With PET-OMat-S (machine-learned potential), we obtain for InGa2B2As5 [R3m] (pressure: 3 GPa) a lowest optical phonon at the zone centre (negative if imaginary) of 33.01 cm⁻¹. With rev-vdW-DF2, we obtain for fluorite cadmium fluoride [Fm-3m] a lowest optical phonon at the zone centre (negative if imaginary) of 218.6 cm⁻¹. Calculations on Na2SrGeI6 [R3] with HSE06 hybrid DFT yield a calculated band gap of 3.77 eV. Calculations on the rubidium magnesium phosphide Rb4MgP2 [R-3m] with r2SCAN meta-GGA (remark: without LO-TO splitting) yield a top optical phonon of 473 cm⁻¹. Calculations on alpha-yttrium dicarbide (under biaxial strain of -2% in the (001) plane) with r2SCAN meta-GGA (remark: without LO-TO splitting) yield a top optical phonon of 1672 cm⁻¹. Calculations on the nickel indium selenide Ni3In2Se2 [R-3m] (pressure: 16 GPa) with r2SCAN meta-GGA yield a calculated band gap of 0.00 eV. Calculations on intermetallic Ca3AgMg2 [P4/mmm] with MACE-MPA-0 (machine-learned potential) (remark: without LO-TO splitting) yield a top optical phonon of 189 cm⁻¹. Calculations on intermetallic Ru2CoAl4 [R-3m] (uniaxial strain ε = -1% along [11-20]) with r2SCAN meta-GGA yield a lowest optical phonon at the zone centre (negative if imaginary) of 110.2 cm⁻¹.